Calculated properties

r²SCAN gives neutral Zr on the Ga site in ZrGaAl [Pnma, no. 62] (24-atom cell) a mean outward shift of the defect site's first shell of neighbours of 0.072 Å and a largest shift of a host atom of 0.174 Å.